Crystal & Symmetry & Case & Functional & Remark & Result \\
\hline
Ag2 Cu7 & C2/m & (100) facet, t$_{film}$ = 10.4 Å & HSE06 & - & computed band-gap energy 0.00 eV \\
Au1 Ba1 Mg1 & P$\bar{6}$2m & - & PBEsol & - & heat of formation -0.53 eV per atom \\
Al2 As2 Sr1 & P6$_{3}$/mmc & neutral Al-site vacancy, 40-atom supercell & PBEsol & doubtful: the moment doesn't fit the electron count, so bands are partly filled on this k-mesh & total spin magnetic moment of the cell 0.778 Bohr magnetons; maximum local spin moment 0.043 Bohr magnetons \\
Al1 In2 & C2/c & (001) facet, t$_{film}$ = 6.7 Å & HISS & - & computed band-gap energy 0.00 eV \\
B2 Ir3 Sc1 & P6/mmm & - & LDA+SOC & doubtful: the cell's symmetry or starting geometry may have kept it from a lower structure & electronic DOS in a window of about ±0.4 eV centered on the Fermi energy 0.434 states/eV per atom \\
ScInAl2N4 & Pmm2 & neutral Al vacancy (site 1 of 2), 32-atom cell & r2SCAN & - & mean radial shift ⟨Δr⟩ of the defect's first neighbours (negative if inward) 0.155 Å; maximum host-atom displacement 0.173 Å \\
Ni6 Sb1 Te2 & I4mm & Br replacing Te (8-fold site), sublattice concentration 1/8 & HSE06 & - & electronic DOS in a window of about ±0.4 eV centered on the Fermi energy 0.444 states/eV per atom \\
Ag3 In1 La2 Zn4 & P$\bar{4}$m2 & neutral In-on-Ag antisite defect (5-fold site), 30-atom supercell, referenced to the pure elements & PBEsol+D3(BJ) & doubtful: it includes the strain energy of another functional's geometry & ΔE$_{f}$ -0.59 eV \\